Computed values

When a Mo substitutional on Cr (Mo_Cr) (4-fold site) in MgCr₅Se₈ in I4̄m2, No. 119 (1 in 10) is calculated with DFT (r2SCAN), the ΔE_sub is 1.65 eV. When a neutral Co vacancy (next to 8 Co, 1 Nb, 1 Ta and 2 Ti) in TiTaNbCo9 in Amm2 (24-atom cell, from the pure elements) is calculated with DFT (r2SCAN) (remark: doubtful: the cells may differ in a second way, such as a distortion that only some of them made, so their differences needn't come from the stated change), the E_form is 2.05 eV. We ran DFT (r2SCAN) on Mg₄Pb₄TeS₃Se₄ in P1, No. 1 and found that its formation energy from the elements is -1.00 eV atom⁻¹. When Mg2Tl in P-62m is calculated with DFT (r2SCAN), the electronic density of states near the Fermi level (within about 0.2 eV) is 0.349 states/eV per atom. We ran MACE-MPA-0 (machine-learned potential) on an As substitutional on S (As_S) (4-fold site) in BaCo₂S₃ in Cmcm, No. 63 (1 in 12) and found that its ΔE_sub is 0.59 eV. We ran DFT (r2SCAN) on a neutral Ga vacancy (site 1 of 6) in InGa6Sb7 in P1 (28-atom cell) and found that its average outward displacement of the defect's nearest neighbors is -0.302 angstrom and its largest host-atom relaxation distance is 0.405 angstrom. When CsLiTeBr₆ in P312, No. 149 is calculated with DFT (PBEsol), the formation energy from the elements is -1.13 eV atom⁻¹. We ran WC on the (100) surface of Ti₄TaN₄ in I4/m, No. 87 (6.6 Å film) and found that its electronic density of states near the Fermi level (within about 0.2 eV) is 0.528 states/eV per atom. When the (110) surface of W₃MoCr₂ in P4/mmm, No. 123 (6.5 Å film) is calculated with BLYP, the WF is 4.11 eV. When the (112̄0) surface of Li₄ZnN₂ in R3̄m, No. 166 (9.0 Å film) is calculated with mBEEF, the ionization potential (IP) is 4.16 eV. We ran DFT (PBEsol) on CaTcF₆ in Fm3̄m, No. 225 (remark: without LO-TO splitting) and found that its ω_max(Γ) is 651 cm⁻¹. We ran hybrid DFT (HSE06) on a neutral vacancy on the B sublattice (V_B) in HZn₂BO₄ in P2₁, No. 4 (32-atom cell, from the pure elements) (remark: doubtful: it includes the strain energy of another functional's geometry) and found that its E_form is 10.38 eV. When Ru substituting for Co (14-fold site) in UCo5Si3 in P4/mmm (5% Ru) is calculated with rev-vdW-DF2, the electronic density of states near the Fermi level (within about 0.4 eV) is 1.477 states/eV per atom, the spin polarization near the Fermi level is 26.11 %, the net spin magnetization integrated over the cell is 12.12 μB and the maximum atom-resolved spin moment is 1.468 μB. We ran rev-vdW-DF2 on a neutral Ca-on-Ba antisite (Ca_Ba) in BaSrCa₂Pt in P4/mmm, No. 123 (30-atom cell) and found that its electronic density of states near the Fermi level (within about 0.4 eV) is 0.778 states/eV per atom. We ran vdW-DF2 on a (101) film of Sr6Sb3O2 (about 15 Å thick (on the ordered crystal's own axes)) and found that its electronic density of states near the Fermi level (within about 0.2 eV) is 0.569 states/eV per atom. When a Ga substitutional on Nb (Ga_Nb) in trigonal LiNbO₃ (1 in 8) is calculated with DFT (PBEsol), the net spin magnetization integrated over the cell is 2 μB and the maximum atom-resolved spin moment is 0.449 μB. When a Ni substitutional on Sc (Ni_Sc) (site 2 of 2) in Sc₂S₃ in Fddd, No. 70 (1 in 16) is calculated with r2SCAN+rVV10, the net spin magnetization integrated over the cell is 1 μB and the maximum atom-resolved spin moment is 0.930 μB. We ran HSE12s on the (010) surface of Al₅P₂As₂Sb in Cm, No. 8 (8.0 Å film) (remark: doubtful: it includes the strain energy of another functional's geometry) and found that its E_surf is 0.81 J/m². We ran DFT (r2SCAN) on the (110) surface of Hf2Nb2Zn in I4/mmm (9.4 Å film) and found that its electronic density of states near the Fermi level (within about 0.2 eV) is 0.964 states/eV per atom. When Ti2Br4ICl in Pm is calculated with rVV10, the VRH shear modulus G is 8.67 GPa, the Young's modulus E in the Hill approximation is 22.18 GPa, the frequency of the highest optical mode at Γ in the computed cell is 327.6 cm⁻¹ and the polycrystalline Poisson's ratio ν (Hill average) is 0.279. We ran r2SCAN+SOC on the (101̄0) surface of IrRhPd in P3̄m1, No. 164 (4.7 Å film) (remark: doubtful: it includes the strain energy of another functional's geometry) and found that its E_surf is 2.31 J/m². When the (112̄0) surface of Sc₄GaAlN₂ in P6̄m2, No. 187 (8.0 Å film) is calculated with hybrid DFT (HSE06) (remark: doubtful: it includes the strain energy of another functional's geometry), the E_surf is 1.57 J/m². When Hf₃ZrNi₄Ga₂Sb₂ in C2, No. 5 is calculated with hybrid DFT (HSE06), the V/N is 17.6 Å³ per atom. When VNi₆Ge₆ in P6/mmm, No. 191 is calculated with DFT (PBEsol), the net spin moment is 0.15 Bohr magnetons per atom. When the (100) surface of Cu₈Ge in I4/mmm, No. 139 (7.6 Å film) is calculated with MACE-MPA-0 (machine-learned potential), the E_surf is 1.44 J/m². When LaY₂Lu₃N₆ in C2/m, No. 12 is calculated with DFT (r2SCAN), the Y–neighbour distance averaged over the 6 closest atoms is 2.450 angstrom and the Lu–neighbour distance averaged over the 6 closest atoms is 2.420 angstrom. We ran DFT (PBEsol) on Rh₂CoAl in P3m1, No. 156 and found that its net spin moment is 0.22 Bohr magnetons per atom. We ran PET-OMat-S (machine-learned potential) on a neutral Ni vacancy (site 3 of 3) in Ni5Zn4In in P4/mmm (40-atom cell, from the pure elements) and found that its E_form is 0.45 eV. When PtAg in R3̄m, No. 166 is calculated with DFT (PBEsol), the V/N is 15.6 Å³ per atom. When an In substitutional on Ga (In_Ga) in GaAl₃N₂P₂ in P3m1, No. 156 (1 in 4) is calculated with DFT (r2SCAN), the ΔE_sub is 0.41 eV. We ran hybrid DFT (HSE06) on LaAuS₂ in Pmma, No. 51 and found that its theoretical maximum bandgap in the neighbourhood of the Fermi energy is 0.684 eV and its theoretical electronic gap between occupied and empty levels is 0.684 eV. We ran DFT (r2SCAN) on a F substitutional on O (F_O) (site 1 of 7) in Al₂Ti₂GeO₉ in C2/m, No. 12 (1 in 18) and found that its net spin magnetization integrated over the cell is 1 μB and its maximum atom-resolved spin moment is 0.277 μB.